DFT results

DFT-LDA predicts that Ga2Rh4Mg5 [P-1] (remark: doubtful: it includes the strain energy of another functional's geometry) has a formation energy from the elements of -0.51 eV/atom.

r²SCAN gives PtCs2I2Br2 [Pmm2] a formation energy from the elements of -1.35 eV/atom.

r²SCAN predicts that Sn4Fe [P4/mcc] (remark: doubtful: it includes the strain energy of another functional's geometry) has a formation energy from the elements of 0.23 eV/atom.

OFR2 predicts that InAl2GaCo3 [C2/m] (remark: doubtful: it includes the strain energy of another functional's geometry) has a formation energy from the elements of -0.24 eV/atom.

GGA-PBEsol predicts that Zn2Ir2YLaCa2 [C2] has a formation energy from the elements of -0.45 eV/atom.

GGA-PBEsol gives MgAs3P [Pc] a formation energy from the elements of -0.20 eV/atom.

PET-OMat-S (machine-learned potential) gives AlInSe2 [P-1] a formation energy from the elements of -0.69 eV/atom.

GGA-PBEsol predicts that In4Pd5Hf [P4/mmm] has a formation energy from the elements of -0.57 eV/atom.

GGA-PBEsol predicts that Au2Ca3SrP2 [Cm] (remark: doubtful: it relaxed to a cell whose proportions differ from the given one's by over 8%) has a formation energy from the elements of -0.82 eV/atom.

GGA-PBEsol gives Cu8P [I4/mmm] a formation energy from the elements of -0.01 eV/atom.

MS1 gives Hg3Zn5Se4Te4 [Cm] (remark: doubtful: it includes the strain energy of another functional's geometry) a formation energy from the elements of -0.39 eV/atom.

WC predicts that Al2TiSr3O9 [P-3m1] (remark: doubtful: it includes the strain energy of another functional's geometry) has a formation energy from the elements of -3.02 eV/atom.

r²SCAN+SOC predicts that Zr6In4AlGa [I4/mmm] has a formation energy from the elements of -0.47 eV/atom.

HSE predicts that Pt10GeSi4 [C2/m] (remark: doubtful: it includes the strain energy of another functional's geometry) has a formation energy from the elements of -0.80 eV/atom.

r²SCAN predicts that ReMoSe4 [Cm] (remark: doubtful: it includes the strain energy of another functional's geometry) has a formation energy from the elements of -0.45 eV/atom.

HSE gives In5Al3Pt6Si [R3] a formation energy from the elements of -0.74 eV/atom.

HSE gives Zn5MgBa3Sb6 [P31m] (remark: doubtful: it includes the strain energy of another functional's geometry) a formation energy from the elements of -0.68 eV/atom.

SCAN gives Ga2InAl3Te6 [Cm] (remark: doubtful: it includes the strain energy of another functional's geometry) a formation energy from the elements of -0.24 eV/atom.

r²SCAN predicts that ZnInNO [Pmc21] has a formation energy from the elements of -0.84 eV/atom.

r²SCAN gives NiTiSb [F-43m] a formation energy from the elements of -0.56 eV/atom.

GGA-PBEsol gives MgAgSn [I4/mmm] a formation energy from the elements of -0.14 eV/atom.

r²SCAN gives Sn2MnTe4 [C2/m] (remark: doubtful: it includes the strain energy of another functional's geometry) a formation energy from the elements of -0.25 eV/atom.

r²SCAN predicts that Al4AgCu3Pt2Rh2Ti4 [I-42m] has a formation energy from the elements of -0.68 eV/atom.

r²SCAN gives CuRhIrBa [R3m] a formation energy from the elements of -0.17 eV/atom.

HSE gives Ni3Fe2Mn [P4/nmm] (remark: doubtful: it includes the strain energy of another functional's geometry) a formation energy from the elements of -0.05 eV/atom.

MS-B86bl gives AgScBaS2Se [Cmcm] (remark: doubtful: it includes the strain energy of another functional's geometry) a formation energy from the elements of -1.49 eV/atom.

HSE gives GaRu4Sc5 [P4/mmm] (remark: doubtful: it includes the strain energy of another functional's geometry) a formation energy from the elements of -0.75 eV/atom.

optPBE-vdW gives YMg6Ca2 [P6/mmm] (remark: doubtful: it includes the strain energy of another functional's geometry) a formation energy from the elements of -0.07 eV/atom.

MACE-MPA-0 (machine-learned potential) gives GaTi3O [Cmcm] a formation energy from the elements of -1.38 eV/atom.

GGA-PBEsol gives AlGa2Rh4Y [R-3m] a formation energy from the elements of -0.84 eV/atom.

r²SCAN gives AlPtLa2 [R3m] a formation energy from the elements of -0.80 eV/atom.

r²SCAN+D3(BJ) gives SrHOBr [C2/m] a formation energy from the elements of -2.30 eV/atom.